Task: estimate the r2SCAN+rVV10 result for Ba4SrS5 in Immm, orthorhombic.
Answer: atomic volume 32 Å³ per atom

Task: estimate the r2SCAN with spin–orbit coupling result for electrons in HgCd3Te4 in P-4m2 (remark: The undoped crystal's own electrons and holes change the coefficient by 10 μV/K or more up to 10¹⁸ per cm³ at 900 K, and the second set's often at heavier doping and lower temperature too. Those values hang on the gap, and on giving electrons and holes the same relaxation time. r2SCAN usually makes a gap too narrow. HSE06 gives these bands a gap of 0.84 eV).
Answer: maximum S²σ/τ at 300 K 0.88 ×10¹⁰ W/(m K² s), maximum S²σ/τ at 600 K 2.5 ×10¹⁰ W/(m K² s) and maximum S²σ/τ at 900 K 4.6 ×10¹⁰ W/(m K² s)

Task: estimate the r²SCAN result for Sr2InGaS5 in Cmc2_1, orthorhombic.
Answer: mean on-site interatomic force constant (IFC) for Sr 74 N/m, mean on-site interatomic force constant (IFC) for In 122 N/m, mean on-site interatomic force constant (IFC) for Ga 178 N/m and mean on-site interatomic force constant (IFC) for S 109 N/m

Q: What does r²SCAN give for olivine Mn2GeS4 (temperature: 300 K)?
A: The median mean free path of heat-carrying phonons is 36 nm, the median group velocity of heat-carrying phonons is 2.7 km s⁻¹ and the median phonon scattering time for heat-carrying modes is 11 ps.

Q: What does r2SCAN+rVV10 give for 3R-MoS2 in R3m (at 300 K)?
A: The median heat-carrier speed in the most thermally conductive direction is 3.3 km s⁻¹ and the median relaxation time τ of the heat carriers in the direction of maximum thermal conductivity is 29 ps.

Task: estimate the r²SCAN result for Fr2CaH4 in I4/mmm (remark: without LO-TO splitting).
Answer: highest optical phonon frequency at Γ 995 1/cm

Task: estimate the HSE06 with spin–orbit coupling result for holes in BaNb2O4 in Pbcm, orthorhombic.
Answer: thermopower at 900 K for a doping level of 1e+18 cm⁻³ 576 μV K⁻¹, thermopower at 900 K for a doping level of 1e+19 cm⁻³ 379 μV K⁻¹, thermopower at 900 K for a doping level of 1e+20 cm⁻³ 194 μV K⁻¹ and thermopower at 900 K for a doping level of 1e+21 cm⁻³ 76 μV K⁻¹

Task: estimate the r2SCAN with spin–orbit coupling result for holes in HgCdTe2 in Cm, monoclinic (remark: The undoped crystal's own electrons and holes change the coefficient by 10 μV/K or more up to 10¹⁸ per cm³ at 300 K, up to 10¹⁹ at 600 K and up to 10²⁰ at 900 K, and the second set's often at heavier doping and lower temperature too. Those values, of which some even have their sign reversed, hang on the gap, and on giving electrons and holes the same relaxation time. r2SCAN usually makes a gap too narrow. HSE06 gives these bands a gap of 0.45 eV).
Answer: thermopower at 300 K for a doping level of 1e+18 cm⁻³ 261 μV K⁻¹, thermopower at 300 K for a doping level of 1e+19 cm⁻³ 238 μV K⁻¹, thermopower at 300 K for a doping level of 1e+20 cm⁻³ 104 μV K⁻¹ and thermopower at 300 K for a doping level of 1e+21 cm⁻³ 27 μV K⁻¹